Calculated properties

r2SCAN+rVV10 run on Pt₂FeMn (I4̄m2, #119) finished: volume per atom = 14 Å^3/atom
GGA-PBE run on Fe₉SrSi₅ (P6₃/mmc, #194) finished: maximum atom-resolved spin moment = 1.780 Bohr magnetons
HSE06@PBE run on Al2InGaO6 (R3), at 6 GPa finished: calculated lowest direct band-gap energy E_dir = 5.379 eV
GGA-PBE run on Nb4AsP3 (Pmm2) (remark: doubtful) finished: N(E) within ~0.2 eV of EF = 0.131 states/eV per atom
GGA-PBEsol run on ZrGeTiSiSe₈ (I4̄m2, #119), P = 10 GPa (remark: doubtful) finished: N(E) within ~0.4 eV of EF = 0.477 states/eV per atom
PBE+U run on EuCuAl (Amm2) finished: maximum atom-resolved spin moment = 6.770 Bohr magnetons
rSCAN run on Si₄C₃Ge (P4̄m2, #115) finished: N(E) within ~0.2 eV of EF = 0.159 states/eV per atom
rev-vdW-DF2 run on Ge₂TeSe (Pmc2₁, #26) finished: volume per atom = 27 Å^3/atom
SCAN run on CuRhLa₂Sb₄ (P4̄m2, #115) finished: calculated E_gap = 0.0 eV
bond-order (force field) run on wurtzite ZnTe, +1.5% equibiaxial strain in (0001) finished: E_strain = 3.689 meV/atom, average in-plane normal stress (+ tensile, − compressive) = 1.376 GPa
LAK run on SiP (C2/m, #12) (remark: doubtful: it includes the strain energy of another functional's geometry) finished: ΔHf = -0.2 eV per atom [measured: SiP (Cmc21): formation enthalpy = -62 kJ/mol (298 K, relative to white phosphorus)]
rev-vdW-DF2 run on Ge₂As₂Te₅ (P3̄m1, #164), +1.6% equibiaxial strain in (0001) (remark: doubtful: the gap is so narrow that the bands may be inverted) finished: reciprocal of the direction-averaged inverse hole effective mass = 0.082 m_0
GGA-PBE run on H2CoSeO5 (C2/c), -2% biaxial strain in the (001) plane finished: magnetic moment per atom = 0.3 Bohr magnetons per atom
r²SCAN run on Ti₃SiO₈ (C2, #5) (remark: doubtful: it includes the strain energy of another functional's geometry) finished: ΔHf = -3.1 eV per atom
GGA-PBE run on SnGeSiO₆ (P2, #3) finished: ΔHf = -1.9 eV per atom
PET-OMat-S (machine-learned potential) run on VHfO₄ (P2₁, #4), +1% equibiaxial strain in (010) finished: volume per atom = 12 Å^3/atom
GGA-PBEsol run on AgAs₂ (Pnnm, #58) (remark: doubtful: it includes the strain energy of another functional's geometry) finished: ΔHf = 0.2 eV per atom
PET-OMAD-S+D3(BJ) (machine-learned potential) run on SeS₂ (C2, #5), C2 ordered phase, 67% dissimilar pairs (remark: doubtful: it relaxed to a cell whose proportions differ from the given one's by over 8%) finished: volume per atom = 21 Å^3/atom
GGA-PBE run on InLuO3 (R32) finished: min. optical phonon freq. at Γ (imag. as negative) = 114.5 cm^-1
GGA-PBE run on AlTi (P6̄m2, #187) finished: N(E) within ~0.2 eV of EF = 1.285 states/eV per atom, Fermi-surface average of vF = 2.894 10⁵ m/s, VRH shear modulus G = 36.05 GPa, modulus of elasticity (Hill average) = 97.12 GPa, C11 = 129.2 GPa, C12 = 103.9 GPa [measured: AlTi (P4/mmm): Young's modulus = 175.6 GPa; AlTi (γ, P4/mmm): shear modulus = 70.1 GPa]
MACE-MPA-0 (machine-learned potential) run on NbTaO₅ (P2/m, #10), P = 20 GPa finished: volume per atom = 12 Å^3/atom
GGA-PBE run on SnGaFe₆ (P6̄m2, #187), NM calculation finished: N(E) within ~0.2 eV of EF = 2.543 states/eV per atom
SevenNet-l3i5 (machine-learned potential) run on cubic InN finished: ΔHf = 0.1 eV per atom [measured: InN (wurtzite, P63mc): formation enthalpy = -4.6 kcal/mol (298 K)]
GGA-PBEsol run on Nb₃Ru₃CN₅ (P4mm, #99) finished: ΔHf = -0.3 eV per atom